DFT results

- Au2BiSb2 (R-3m), 121Sb Mössbauer spectrum: r2SCAN+rVV10 Sb Mössbauer isomer shift with respect to InSb -1.38 mm/s, quadrupolar coupling constant at the Sb nucleus -5.16 mm/s, Vzz at the Sb nucleus 11.8 ×10²¹ V/m², Sb-site field-gradient asymmetry parameter 0.00
- K2CuSb (Cmcm), 121Sb Mössbauer spectroscopy: r2SCAN+rVV10 Sb Mössbauer isomer shift with respect to InSb 1.42 mm/s, quadrupolar coupling constant at the Sb nucleus 0.75 mm/s, Vzz at the Sb nucleus -1.71 ×10²¹ V/m², Sb-site field-gradient asymmetry parameter 0.93
- MnSbSe4 (C2/m), 121Sb Mössbauer spectroscopy: r2SCAN+rVV10 Sb Mössbauer isomer shift with respect to InSb -3.12 mm/s, quadrupolar coupling constant at the Sb nucleus -0.84 mm/s, Vzz at the Sb nucleus 1.91 ×10²¹ V/m², Sb-site field-gradient asymmetry parameter 0.03
- SrPd2Sb (R-3m), 121Sb Mössbauer spectroscopy: r²SCAN Sb Mössbauer isomer shift with respect to InSb 2.29 mm/s, quadrupolar coupling constant at the Sb nucleus 0.96 mm/s, Vzz at the Sb nucleus -2.20 ×10²¹ V/m², Sb-site field-gradient asymmetry parameter 0.00
- La4BiSbS2 (P2/m), 121Sb Mössbauer spectroscopy: r2SCAN+rVV10 Sb Mössbauer isomer shift with respect to InSb 1.16 mm/s, quadrupolar coupling constant at the Sb nucleus -0.75 mm/s, Vzz at the Sb nucleus 1.71 ×10²¹ V/m², Sb-site field-gradient asymmetry parameter 0.11
- SrSbS3 (C2/m), 121Sb Mössbauer spectroscopy: r2SCAN+rVV10 Sb Mössbauer isomer shift with respect to InSb -6.62 mm/s, quadrupolar coupling constant at the Sb nucleus 8.36 mm/s, Vzz at the Sb nucleus -19.1 ×10²¹ V/m², Sb-site field-gradient asymmetry parameter 0.43
- CuAu-ordered Ga2SbAs (P-4m2), 121Sb Mössbauer spectroscopy: r2SCAN+rVV10 Sb Mössbauer isomer shift with respect to InSb 0.97 mm/s, quadrupolar coupling constant at the Sb nucleus -1.34 mm/s, Vzz at the Sb nucleus 3.07 ×10²¹ V/m², Sb-site field-gradient asymmetry parameter 0.00
- Rh3Zn3Sb (R-3m), 121Sb Mössbauer spectrum: r²SCAN Sb Mössbauer isomer shift with respect to InSb 2.54 mm/s, quadrupolar coupling constant at the Sb nucleus -3.73 mm/s, Vzz at the Sb nucleus 8.51 ×10²¹ V/m², Sb-site field-gradient asymmetry parameter 0.00
- Rb3Sb2OCl10 (I4/mmm), 121Sb Mössbauer spectroscopy: r2SCAN+rVV10 Sb Mössbauer isomer shift with respect to InSb 0.64 mm/s, quadrupolar coupling constant at the Sb nucleus 2.05 mm/s, Vzz at the Sb nucleus -4.67 ×10²¹ V/m², Sb-site field-gradient asymmetry parameter 0.00
- LaYSb (I4/mmm), 121Sb Mössbauer spectroscopy: r2SCAN+rVV10 Sb Mössbauer isomer shift with respect to InSb 1.65 mm/s, quadrupolar coupling constant at the Sb nucleus -0.33 mm/s, Vzz at the Sb nucleus 0.76 ×10²¹ V/m², Sb-site field-gradient asymmetry parameter 0.00
- VCuSb (P4/nmm), 121Sb Mössbauer spectrum: r²SCAN Sb Mössbauer isomer shift with respect to InSb 0.66 mm/s, quadrupolar coupling constant at the Sb nucleus 4.56 mm/s, Vzz at the Sb nucleus -10.4 ×10²¹ V/m², Sb-site field-gradient asymmetry parameter 0.00
- La7SbBr12 (R-3), 121Sb Mössbauer spectrum: r2SCAN+rVV10 Sb Mössbauer isomer shift with respect to InSb 1.21 mm/s, quadrupolar coupling constant at the Sb nucleus -0.49 mm/s, Vzz at the Sb nucleus 1.11 ×10²¹ V/m², Sb-site field-gradient asymmetry parameter 0.00